Compound, Space group, Case, Functional, Remark, Result
BaMnO₆SrTe, F-43m, -, HSE06, not the ground state; doubtful: the cell and its end members may not have kept one structure, alloy formation enthalpy from the Fm-3m parent compounds Ba₂MnTeO₆ and Sr₂MnTeO₆ 5.422 meV/atom
CoCuGaSc, F-43m, using the ScIrCoGa cell parameters, HSE06, -, magnetic moment 0.45 Bohr magnetons per atom
rock-salt ScN, Fm-3m, -3% biaxial strain in the (110) plane, PET-OMat-S (machine-learned potential), -, energy relative to the unstrained structure 31.13 meV/atom; average in-plane stress (tensile positive) -15.07 GPa
In₃Ru₆TaZr₂, Cmmm, -, N12, -, density of states N(E) averaged over approximately EF ± 0.4 eV 0.538 states/eV per atom; alloy formation enthalpy from the P4/mmm parent compounds TaRu₂In and ZrRu₂In -13.01 meV/atom
CsRbAsBr5, Imm2, -, SCAN+rVV10, -, directional harmonic mean hole mass ⟨1/mh*⟩⁻¹ 1.784 m_0; alloy formation enthalpy from the I4mm parent compounds Cs₂AsBr₅ and Rb₂AsBr₅ 2.871 meV/atom
HfN₂STi, I4mm, -, r2SCAN, -, softest optical mode frequency at q = 0 (negative if unstable) 62.10 cm^-1
Cu₃InO₆Y₂, C2/m, -, PBEsol, -, average volume per atom 14.6 Å³ per atom
As₄HgMg₄Zn₃, P1, -, MACE-MPA-0 (machine-learned potential), doubtful: it relaxed to a cell whose proportions differ from the given one's by over 8%, average volume per atom 21.2 Å³ per atom
CGe₃NbSi₃, Pmm2, -, HSE06, -, density of states N(E) averaged over approximately EF ± 0.2 eV 0.306 states/eV per atom
MgPd₂Pt₂, Immm, -, HSE06, -, average volume per atom 15.2 Å³ per atom
O₄PtRu, Cmmm, (001) in-plane biaxial strain of -1.2%, r2SCAN, without LO-TO splitting, highest optical phonon frequency at Γ 764 cm^-1
ScAgSn, Amm2, -, r2SCAN, -, ΔHf -0.44 eV atom⁻¹
Cu₂Ru, Immm, using the AgCu₂ cell parameters, r2SCAN, doubtful: it relaxed to a cell whose proportions differ from the given one's by over 8%, density of states N(E) averaged over approximately EF ± 0.2 eV 1.231 states/eV per atom; mean Fermi velocity ⟨vF⟩ 2.691 10⁵ m/s; orientationally averaged unscreened plasma frequency 4.836 eV; orientation-averaged ρλ product 7.962 10⁻¹⁶ Ω m²
MgO₈P₂Sn, C2/m, (100) in-plane biaxial strain of -0.5%, PBEsol, -, energy relative to the unstrained structure 0.381 meV/atom; average in-plane stress (tensile positive) -1.072 GPa
LaNiZn, P4/nmm, -, PBEsol, -, ρ(300 K) 32.8 uOhm cm
HfMgPtZn, F-43m, (001) in-plane biaxial strain of +0.75%, TM, -, calculated VBM–CBM gap 0.00 eV